Simulation summary

According to transition-state theory on rev-vdW-DF2//r2SCAN+rVV10, the reaction [C7H17NO2Si]H* + Ru(EtCp)2 → [C7H17NO2Si]Ru(EtCp)* + EtCpH (Ru(EtCp)2 = bis(ethylcyclopentadienyl)ruthenium) at a full inhibitor layer of (3-aminopropyl)triethoxysilane (bound by APTES + H* → SiC7H18NO2* + C2H6O; 0.7 per nm²) on methyl-terminated amorphous SiO2 with residual OH (2.8 Si-CH3 and 1.4 OH per nm²), a model of SiOCH (1.45 nm² periodic slab, gas held at 10 Pa) (remark: not checked against measurements; one patch of a glass that a learned potential made; the separated products may be too high; the slab may have a lower form; with estimated vibrations) has a Arrhenius activation energy of desorption of the gaseous product (250 °C) of 0.88 eV and a log10 of the rate constant of desorption of the gaseous product in s⁻¹ (250 °C) of 10.7.